Simulation summary

At the SevenNet-0+D3(BJ) (machine-learned potential) level, Zr$_{3}$HfS$_{2}$Se$_{6}$ in Pm (-3% uniaxial strain along [010]) shows a strain energy of 5.903 meV per atom and a uniaxial stress (tension positive) of -2.700 GPa.

According to DFT-PBE, rock-salt tin(II) selenide (-1.2% biaxial strain in the (110) plane) has a strain energy of 2.473 meV per atom and an average in-plane stress (tensile positive) of -1.189 GPa.

At the DFT-PBE level, B1 magnesium telluride (+0.5% biaxial strain in the (001) plane) shows a strain energy of 0.428 meV per atom and an average in-plane stress (tensile positive) of 0.493 GPa.

At the MACE-MPA-0 (machine-learned potential) level, GeSiO4 in Cmmm (+0.5% uniaxial strain along [100]) shows a strain energy of 0.303 meV per atom and a uniaxial stress (tension positive) of 2.199 GPa.

At the DFT-PBEsol level, ordered Ge$_{0.375}$Si$_{0.625}$ in Pmm2 (+3% biaxial strain in the (001) plane) (remark: doubtful) shows a strain energy of 16.60 meV per atom.

According to DFT-PBEsol, TiSiO4 in Cmmm (+2% uniaxial strain along [001]) has a strain energy of 4.903 meV per atom and a uniaxial stress (tension positive) of 8.545 GPa.

At the optB88-vdW level, TiZrSrBaO$_{6}$ in F$\bar{4}$3m (+2% biaxial strain in the (001) plane) shows a strain energy of 10.78 meV per atom and an average in-plane stress (tensile positive) of 6.358 GPa.

According to PET-OMat-S (machine-learned potential), GaIn$_{2}$N$_{3}$ in P3m1 (-4.5% biaxial strain in the (0001) plane, other dimensions held) has a strain energy of 62.31 meV per atom and an average in-plane stress (tensile positive) of -16.71 GPa.

According to DFT-PBEsol, wurtzite zinc monoselenide (+2% biaxial strain in the (0001) plane) has a strain energy of 6.406 meV per atom and an average in-plane stress (tensile positive) of 2.476 GPa.

According to DFT-PBE, Ga$_{2}$InAlSb$_{4}$ in Pm (+0.8% biaxial strain in the (001) plane) has a strain energy of 0.948 meV per atom.

According to BKS (force field), SiO2 in P6422 (+1.5% uniaxial strain along [1-100], other dimensions held) has a strain energy of 2.299 meV per atom and a uniaxial stress (tension positive) of 3.553 GPa.

According to DFT-PBE, B1 lithium hydride (-1.2% biaxial strain in the (111) plane) has a strain energy of 0.775 meV per atom and an average in-plane stress (tensile positive) of -1.307 GPa.

At the Tersoff (force field) level, ordered Ge$_{0.1}$Si$_{0.9}$ in R3m (+2% uniaxial strain along [1-100], other dimensions held) shows a strain energy of 4.383 meV per atom and a uniaxial stress (tension positive) of 3.424 GPa.

At the GFN1-xTB (tight binding) level, GaB$_{4}$N$_{3}$P$_{2}$ in R3m (+3% biaxial strain in the (0001) plane, other dimensions held) shows a strain energy of 22.68 meV per atom and an average in-plane stress (tensile positive) of 11.85 GPa.

At the HSE06+D3(BJ) level, AgAu$_{2}$N in P4/mmm (+1% biaxial strain in the (001) plane) (remark: doubtful: it includes the strain energy of another functional's geometry) shows a strain energy of 3.910 meV per atom.

According to DFT (LDA), Au$_{4}$O$_{3}$S$_{3}$ in C2 (+3% biaxial strain in the (001) plane) has a strain energy of 10.16 meV per atom and an average in-plane stress (tensile positive) of 3.445 GPa.

According to Stillinger-Weber (force field), zinc(II) sulfide (ZnS) in P3m1 (-1.2% uniaxial strain along [0001]) has a strain energy of 0.611 meV per atom and a uniaxial stress (tension positive) of -0.704 GPa.

At the Tersoff (force field) level, Ge3Si in P-4m2 (-1% biaxial strain in the (100) plane) shows a strain energy of 2.578 meV per atom and an average in-plane stress (tensile positive) of -1.914 GPa.

At the DFT-PBEsol level, GeSi3O8 in P321 (+1% biaxial strain in the (0001) plane) shows a strain energy of 0.413 meV per atom and an average in-plane stress (tensile positive) of 0.594 GPa.

According to PET-OMAD-S (machine-learned potential), ZrSi$_{5}$N$_{8}$ in I$\bar{4}$ (+1.5% biaxial strain in the (001) plane) has a strain energy of 3.899 meV per atom and an average in-plane stress (tensile positive) of 4.017 GPa.

According to MACE-MPA-0 (machine-learned potential), In2GaAlO6 in P-6m2 (+3% shear strain between [0001] and [11-20]) has a strain energy of 3.252 meV per atom and a shear stress component of 2.987 GPa.

According to PET-MAD-S 1.6 (machine-learned potential), AlInSc$_{2}$N$_{4}$ in I$\bar{4}$m2 (+0.8% biaxial strain in the (100) plane) has a strain energy of 1.759 meV per atom and an average in-plane stress (tensile positive) of 3.180 GPa.

At the SevenNet-0 (machine-learned potential) level, Ga4SbP3As2 in Cm (+1% biaxial strain in the (001) plane) (remark: doubtful: it relaxed to a cell whose proportions differ from the given one's by over 8%) shows a strain energy of 1.183 meV per atom and an average in-plane stress (tensile positive) of 0.817 GPa.

At the PET-OMat-S (machine-learned potential) level, CaCdZnS3 in P3m1 (-2% biaxial strain in the (0001) plane) shows a strain energy of 5.451 meV per atom and an average in-plane stress (tensile positive) of -1.744 GPa.

According to AM05, PbCsBr$_{2}$Cl in P4/mmm (+2% biaxial strain in the (110) plane) has a strain energy of 3.672 meV per atom and an average in-plane stress (tensile positive) of 0.709 GPa.

At the PET-OMat-S (machine-learned potential) level, MoCrN$_{2}$ in P$\bar{3}$m1 (+1.5% uniaxial strain along [1-100]) shows a strain energy of 1.904 meV per atom and a uniaxial stress (tension positive) of 4.354 GPa.

According to DFT-PBEsol, zinc metasilicate (ZnSiO$_{3}$) in C2/m (-2.25% uniaxial strain along [010]) has a strain energy of 5.066 meV per atom and a uniaxial stress (tension positive) of -7.344 GPa.

According to rigid-ion Morse (force field), ZnLi$_{6}$O$_{4}$ in P4$_{2}$/nmc (+1% biaxial strain in the (001) plane) has a strain energy of 0.740 meV per atom and an average in-plane stress (tensile positive) of 1.361 GPa.

According to DFT (LDA), hexagonal boron nitride (-1.5% biaxial strain in the (0001) plane, other dimensions held) has a strain energy of 14.44 meV per atom and an average in-plane stress (tensile positive) of -18.24 GPa.

According to Stillinger-Weber (force field), a sheet of W2MoS6 (+1.2% uniaxial strain along a shortest lattice vector) has a strain energy of 1.430 meV per atom and a σ$_{2D}$ (uniaxial, tensile positive) of 1.342 N/m.

According to DFT (r2SCAN), B3 aluminum monophosphide (+1% biaxial strain in the (001) plane) has a strain energy of 1.728 meV per atom and an average in-plane stress (tensile positive) of 1.353 GPa.

According to AM05+SOC, SnPb2S3 in I4/mmm (+1.5% uniaxial strain along [001], other dimensions held) has a strain energy of 2.271 meV per atom and a uniaxial stress (tension positive) of 1.904 GPa.